Simulation summary

Calculations on CoCp2 adsorbed on bare Mo(110) (molecular adsorption, coverage 0.89 nm⁻²) with rev-vdW-DF2 (remark: the same calculation in r2SCAN+rVV10 missed its lab check; partly dissociated, with a bond stretched by over 18%) yield an adsorption energy (negative if bound) of -4.32 eV. With optB88-vdW//rev-vdW-DF2, we obtain for (CH3)2NNH2 adsorbed on Ru(0001) precovered with 11.8 F per nm² (1.02 nm² cell) (remark: the same calculation in rev-vdW-DF2 missed its lab check on clean surfaces) an adsorption energy (negative if bound) of -2.32 eV and a change in adsorption energy from the clean surface (positive if weaker) of -0.51 eV. With RPBE//rev-vdW-DF2, we obtain for HCHO on CH₂CHCH₂-precovered Rh(111) (3.0 CH₂CHCH₂/nm²) (A = 1.01 nm²) (remark: the same calculation in rev-vdW-DF2 missed its lab check on clean surfaces) an adsorption energy (negative if bound) of -0.03 eV and a change in adsorption energy from the clean surface (positive if weaker) of 0.31 eV.